Calculated properties

When a (110) slab of Zr₂RuPd intermetallic (P4/mmm) (4.6 Å slab) is calculated with HSE06, the calculated energy band gap is 0.00 eV.
We ran rev-vdW-DF2 on a (010) slab of Sr₂Cu intermetallic (Pnma) (8.6 Å slab) and found that its density of electronic states g(E) within roughly 0.2 eV on either side of the Fermi level is 0.852 states/eV per atom.
We ran r2SCAN on CdLi₂Mg₃Sc₂Te₈ (C2) (remark: doubtful: it includes the strain energy of another functional's geometry) and found that its mixing enthalpy with respect to I4̄2m LiCd₂ScTe₄ and I4̄2m LiMg₂ScTe₄ is 0.167 meV per atom.
We ran r2SCAN+SOC on a substitutional calcium impurity at the strontium site (Ca_Sr) (site 2 of 2) in barium strontium oxide (Ba₃Sr₄O₇) (Immm) (substitution level 1/8) and found that its energy of substitution is 0.00 eV.
When copper nickel antimonide (Cu₅NiSb₂) (I4/mmm) is calculated with PBEsol, the ΔEf is 0.03 eV atom⁻¹.
We ran MACE-MPA-0 (machine-learned potential) on RuCoNi intermetallic (Pmm2) and found that its G_VRH is 117.0 GPa, its Young's modulus (Voigt–Reuss–Hill average) is 299.5 GPa, its VRH Poisson's ratio is 0.280, its longitudinal wave speed cL in a polycrystal is 6.200 km s⁻¹, its shear sound speed (polycrystalline) is 3.425 km s⁻¹ and its Debye characteristic temperature from elastic data is 494.4 K.
We ran r2SCAN+rVV10 on a substitutional lead impurity at the thallium site (Pb_Tl) in thallium aluminum fluoride (Tl₂AlF₅) (Cmcm) (substitution level 1/8) and found that its total spin moment per cell is 1 μ_B and its maximum local spin moment is 0.173 μ_B.
We ran r2SCAN on a neutral O vacancy (2-fold site) in NaBiHf2O6 (R3) (40-atom cell, from the pure elements) and found that its formation enthalpy is 5.42 eV.
We ran WC on the (11-20) surface of GaAlNP (P3m1) (5.2 Å film) and found that its electron affinity (EA) is 4.25 eV.
When gold bismuth telluride (AuBi₂Te) (R3̄m) is calculated with SOGGA (remark: doubtful: it relaxed to a cell whose proportions differ from the given one's by over 8%), the cell volume per atom is 27.7 Å^3/atom.
When the (110) surface of Mg3Zn2In (P4/mmm) (9.2 Å film) is calculated with LDA (VWN) (remark: doubtful: it includes the strain energy of another functional's geometry), the surface formation energy is 0.86 J m⁻².
We ran PBEsol+D3 on the (100) surface of Hg4ZnSe2Te3 (Imm2) (4.4 Å film) and found that its valence band maximum below the vacuum level is 5.11 eV.